DFT results

| formula | space group | system | method | result |
|---|---|---|---|---|
| sodium zinc antimonide (NaZnSb) | P6<sub>3</sub>mc | temperature: 300 | PET-OMAD, anharmonic (SCPH) (on a structure that the potential relaxed and DFT didn't) | minimum static SCPH frequency in the supercell at 300 K with a machine-learning interatomic potential 27 1/cm; SCPH static frequency of the lowest cell-doubling phonon at 300 K with an MLIP 49 1/cm; anharmonicity measure σ^A at 300 K (SCPH, MLIP) 0.28; MLIP-based SCPH lattice vibrational free energy at 300 K -41.0 meV/atom; SCPH stabilisation temperature with a machine-learned force field 0.0 K |
| La2Cu3InP4 | Pm | temperature: 300 | PET-MAD, anharmonic (SCPH), on a structure that the potential relaxed and DFT didn't | minimum static SCPH frequency in the supercell at 300 K with a machine-learning interatomic potential 19 1/cm; SCPH static frequency of the lowest cell-doubling phonon at 300 K with an MLIP 19 1/cm; static frequency of the lowest Γ-point optical phonon, if polar, at 300 K from SCPH with a machine-learned potential 41 1/cm; anharmonicity measure σ^A at 300 K (SCPH, MLIP) 0.32; MLIP-based SCPH lattice vibrational free energy at 300 K -30.0 meV/atom; SCPH stabilisation temperature with a machine-learned force field 0.0 K |
| NaAg2BiCl6 | C2/m | temperature: 300 | PET-OMAD, anharmonic (SCPH) (on a structure that the potential relaxed and DFT didn't) | minimum static SCPH frequency in the supercell at 300 K with a machine-learning interatomic potential 16 1/cm; SCPH static frequency of the lowest cell-doubling phonon at 300 K with an MLIP 19 1/cm; anharmonicity measure σ^A at 300 K (SCPH, MLIP) 0.46; MLIP-based SCPH lattice vibrational free energy at 300 K -57.6 meV/atom; SCPH stabilisation temperature with a machine-learned force field 0.0 K |
| sodium arsenide (Na<sub>3</sub>As) | Fm-3m | temperature: 300 | PET-OMAD, anharmonic (SCPH) (on a structure that the potential relaxed and DFT didn't) | minimum static SCPH frequency in the supercell at 300 K with a machine-learning interatomic potential 24 1/cm; SCPH static frequency of the lowest cell-doubling phonon at 300 K with an MLIP 24 1/cm; static frequency of the lowest Γ-point optical phonon, if polar, at 300 K from SCPH with a machine-learned potential 90 1/cm; anharmonicity measure σ^A at 300 K (SCPH, MLIP) 0.38; MLIP-based SCPH lattice vibrational free energy at 300 K -46.1 meV/atom; SCPH stabilisation temperature with a machine-learned force field 60 K |
| BaSn<sub>2</sub>Ge<sub>2</sub>Te<sub>5</sub> | C2/m | temperature: 300 | PET-OMAD, anharmonic (SCPH) (on a structure that the potential relaxed and DFT didn't) | minimum static SCPH frequency in the supercell at 300 K with a machine-learning interatomic potential -34 1/cm; SCPH static frequency of the lowest cell-doubling phonon at 300 K with an MLIP -26 1/cm; static frequency of the lowest Γ-point optical phonon, if polar, at 300 K from SCPH with a machine-learned potential -34 1/cm; anharmonicity measure σ^A at 300 K (SCPH, MLIP) 0.65 |
| RbSbTe<sub>2</sub> | R-3m | temperature: 300 | PET-OMAD, anharmonic (SCPH) (on a structure that the potential relaxed and DFT didn't) | minimum static SCPH frequency in the supercell at 300 K with a machine-learning interatomic potential 24 1/cm; SCPH static frequency of the lowest cell-doubling phonon at 300 K with an MLIP 24 1/cm; static frequency of the lowest Γ-point optical phonon, if polar, at 300 K from SCPH with a machine-learned potential 53 1/cm; anharmonicity measure σ^A at 300 K (SCPH, MLIP) 0.35; MLIP-based SCPH lattice vibrational free energy at 300 K -81.8 meV/atom; SCPH stabilisation temperature with a machine-learned force field 0.0 K |
| lithium calcium iodide (LiCaI<sub>3</sub>) | C2/m | temperature: 300 | PET-OMAD, anharmonic (SCPH) (on a structure that the potential relaxed and DFT didn't) | minimum static SCPH frequency in the supercell at 300 K with a machine-learning interatomic potential 16 1/cm; SCPH static frequency of the lowest cell-doubling phonon at 300 K with an MLIP 16 1/cm; anharmonicity measure σ^A at 300 K (SCPH, MLIP) 0.40; MLIP-based SCPH lattice vibrational free energy at 300 K -67.4 meV/atom; SCPH stabilisation temperature with a machine-learned force field 0.0 K |
| galena (PbS) | - | temperature: 300 | PET-MAD, anharmonic (SCPH), on a structure that the potential relaxed and DFT didn't | minimum static SCPH frequency in the supercell at 300 K with a machine-learning interatomic potential 27 1/cm; SCPH static frequency of the lowest cell-doubling phonon at 300 K with an MLIP 41 1/cm; static frequency of the lowest Γ-point optical phonon, if polar, at 300 K from SCPH with a machine-learned potential 82 1/cm; SCPH anharmonicity parameter σ at T = 300 K with quantum nuclear motion, using a machine-learning interatomic potential 0.38; MLIP-based SCPH lattice vibrational free energy at 300 K -63.3 meV/atom; SCPH stabilisation temperature with a machine-learned force field 0.0 K |
| potassium iridium telluride (KIrTe<sub>2</sub>) | R-3m | temperature: 300 | PET-OMat, anharmonic (SCPH), on a structure that the potential relaxed and DFT didn't | minimum static SCPH frequency in the supercell at 300 K with a machine-learning interatomic potential 21 1/cm; SCPH static frequency of the lowest cell-doubling phonon at 300 K with an MLIP 21 1/cm; static frequency of the lowest Γ-point optical phonon, if polar, at 300 K from SCPH with a machine-learned potential 75 1/cm; anharmonicity measure σ^A at 300 K (SCPH, MLIP) 0.20; MLIP-based SCPH lattice vibrational free energy at 300 K -47.4 meV/atom; SCPH stabilisation temperature with a machine-learned force field 0.0 K |
| PbBr2 | P321 | temperature: 300 | PET-OMAD, anharmonic (SCPH) (on a structure that the potential relaxed and DFT didn't) | minimum static SCPH frequency in the supercell at 300 K with a machine-learning interatomic potential -22 1/cm; SCPH static frequency of the lowest cell-doubling phonon at 300 K with an MLIP -22 1/cm; static frequency of the lowest Γ-point optical phonon, if polar, at 300 K from SCPH with a machine-learned potential -10 1/cm; anharmonicity measure σ^A at 300 K (SCPH, MLIP) 0.67 |
| Ca3SbN | Pm-3m | temperature: 300 | PET-MAD, anharmonic (SCPH), on a structure that the potential relaxed and DFT didn't | minimum static SCPH frequency in the supercell at 300 K with a machine-learning interatomic potential 55 1/cm; SCPH static frequency of the lowest cell-doubling phonon at 300 K with an MLIP 74 1/cm; static frequency of the lowest Γ-point optical phonon, if polar, at 300 K from SCPH with a machine-learned potential 116 1/cm; anharmonicity measure σ^A at 300 K (SCPH, MLIP) 0.20; MLIP-based SCPH lattice vibrational free energy at 300 K -9.8 meV/atom; SCPH stabilisation temperature with a machine-learned force field 0.0 K |
| ZrGaAl<sub>2</sub> intermetallic | I4/mmm | temperature: 300 | PET-OMAD, anharmonic (SCPH), on a structure that the potential relaxed and DFT didn't | minimum static SCPH frequency in the supercell at 300 K with a machine-learning interatomic potential 34 1/cm; SCPH static frequency of the lowest cell-doubling phonon at 300 K with an MLIP 62 1/cm; SCPH anharmonicity parameter σ at T = 300 K with quantum nuclear motion, using a machine-learning interatomic potential 0.16; MLIP-based SCPH lattice vibrational free energy at 300 K -4.1 meV/atom; SCPH stabilisation temperature with a machine-learned force field 0.0 K |